Calculated properties

compound; symmetry; theory; formation energy [eV/atom]
PtAlSn; F-43m; DFT (r2SCAN); -0.70